Calculated properties

At the PBEsol level, ZrNbCN (space group Pmma) (+1% biaxial strain in the (001) plane, other dimensions held) shows an average DOS within approximately ±0.2 eV of the Fermi level of 0.249 states/eV per atom, an E(ε) − E(0) of 4.867 meV atom⁻¹ and an average of the two in-plane principal stresses (tension taken as positive) of 6.929 GPa.